Computed values

orthorhombic Mo4P3 in Pnma, orthorhombic by r²SCAN+rVV10//rev-vdW-DF2 (remark: not checked against measurements) → harmonic free energy of formation at 200 °C (from solid Mo and black phosphorus) -0.589 eV/atom, harmonic free energy of formation at 300 °C (from solid Mo and black phosphorus) -0.587 eV/atom, harmonic free energy of formation at 400 °C (from solid Mo and black phosphorus) -0.584 eV/atom
O1-CoO2 by rev-vdW-DF2 (remark: not checked against measurements; has imaginary modes; open d shells are described poorly without a U) → harmonic free energy of formation at 200 °C (from solid Co and O2 gas at 1 bar) -0.681 eV/atom, harmonic free energy of formation at 300 °C (from solid Co and O2 gas at 1 bar) -0.618 eV/atom, harmonic free energy of formation at 400 °C (from solid Co and O2 gas at 1 bar) -0.557 eV/atom
monoclinic Pt3Si by optB88-vdW//rev-vdW-DF2 (remark: not checked against measurements) → harmonic free energy of formation at 200 °C -0.469 eV/atom, harmonic free energy of formation at 300 °C -0.469 eV/atom, harmonic free energy of formation at 400 °C -0.470 eV/atom